Computed values

With PET-OMat-S (machine-learned potential), we obtain for Sc4Sb3Te in Cmmm a GH of 33.17 GPa, a Young's modulus (Voigt–Reuss–Hill average) of 85.00 GPa, a Hill-averaged Poisson ratio of 0.281, a longitudinal wave speed cL in a polycrystal of 4.465 km s⁻¹, an isotropic aggregate VS of 2.463 km s⁻¹ and a Debye characteristic temperature from elastic data of 277.5 K.